DFT results

CaSeO4 (No. 63) / MACE-MPA-0 (machine-learned potential) / frequency of the lowest Γ-point optical mode (negative values denote imaginary frequencies) 53.63 cm^-1
Ta2O5 (Cmmm) / PBE / frequency of the lowest Γ-point optical mode (negative values denote imaginary frequencies) -28.01 cm^-1 / average electronic part of the relative permittivity 5.455 / zero-frequency electronic refractive index (directional average) 2.336; vs measured: Ta2O5 (phase not stated): electronic permittivity 4.84 (from refractive index squared), refractive index 2.24 (single crystal, at 514.5 nm)